crystal, space group, functional, remark, result
Mn2GaC, R3m, DFT (r2SCAN), -, magnetic moment 0.00 μB per atom
ScTiAl6, "P-6m2, hexagonal", DFT (r2SCAN), -, volume 16.3 Å³ per atom
TaMo3, "Cmmm, orthorhombic", DFT (r2SCAN), -, plasma frequency 7.21 eV; rms Fermi velocity 8.33 ×10⁵ m/s; resistivity times mean free path 8.26 ×10⁻¹⁶ Ω m²; lowest plasma frequency 7.00 eV; highest plasma frequency 7.33 eV; resistivity times mean free path along best axis 7.98 ×10⁻¹⁶ Ω m²
HoCr2Si2, "I4/mmm, tetragonal", DFT (r2SCAN), "metallic, and in good metals electrons carry most of the heat", bulk over shear modulus 1.47; longitudinal sound speed 5.53 km/s; transverse sound speed 3.30 km/s; mean sound speed 3.66 km/s; Debye temperature 426 K; minimum lattice thermal conductivity 1.0 W/(m K)
LaMgZn2, "Fm-3m, cubic", DFT (r2SCAN), -, states at the Fermi level 0.39 per eV per atom
La3Rh4Sn13, "Pm-3n, cubic", DFT (r2SCAN), -, reflectance (450 nm) 55 %; reflectance (550 nm) 62 %; reflectance (633 nm) 58 %; reflectance (650 nm) 59 %
Ta2NbSe6, "C2/m, monoclinic", r2SCAN+rVV10, -, states at Fermi level with spin-orbit coupling 0.42 per eV per atom
Cs2PdBr3F, "Amm2, orthorhombic", hybrid DFT (HSE06), -, calculated band gap 2.81 eV
CaPd6Au5, Immm, DFT (r2SCAN), -, interband ε2 (0.5 eV) 58; interband ε2 (0.75 eV) 37; interband ε2 (1 eV) 27; interband ε2 (1.25 eV) 23; interband ε2 (1.5 eV) 22; interband ε2 (2 eV) 17
Ca3Rh4Ge4, "I-43m, cubic", DFT (r2SCAN), -, mean Bader charge (Ca) 1.42 e; mean Bader charge (Rh) -0.87 e; mean Bader charge (Ge) -0.19 e
TlSi3BO8, "P-1, triclinic", DFT (r2SCAN), -, volume 12.8 Å³ per atom
MgFeSiO4, Pnma, r2SCAN+U, -, hole mass (along a) 35 m_e; hole mass (along c) 43 m_e; hole mass (along b) 45 m_e
La3AlS6, "Cmc21, orthorhombic", r2SCAN+rVV10, -, hole mass (along c) 0.51 m_e; hole mass (along b) 4.5 m_e; hole mass (along a) 5.5 m_e
Gd2Zn17, "R-3m, rhombohedral", DFT (r2SCAN), -, formation energy -0.28 eV per atom
Zr3CN2, "Immm, orthorhombic", DFT (r2SCAN), -, interband ε2 (0.5 eV) 44; interband ε2 (0.75 eV) 11; interband ε2 (1 eV) 12; interband ε2 (1.25 eV) 4.5; interband ε2 (1.5 eV) 2.2; interband ε2 (2 eV) 1.8
KTaN2, "I-42d, tetragonal", DFT (r2SCAN), -, formation energy -1.11 eV per atom